compound; symmetry; method; result
Y4SbS2; Cmcm; r2SCAN; "plasma energy ħω_p 2.17 eV; root mean square (RMS) electron velocity on the Fermi surface 3.83 ×10⁵ m/s; resistivity–mean free path product (ρλ) 41.9 ×10⁻¹⁶ Ω m²; ωp,min 1.72 eV; maximum plasma energy ħω_p 2.59 eV; best-axis ρλ 32.1 ×10⁻¹⁶ Ω m²"
HfCo4Al; F-43m; r2SCAN; "plasma energy ħω_p 3.06 eV; root mean square (RMS) electron velocity on the Fermi surface 2.07 ×10⁵ m/s; resistivity–mean free path product (ρλ) 12.2 ×10⁻¹⁶ Ω m²; spin polarization of the current 1 %"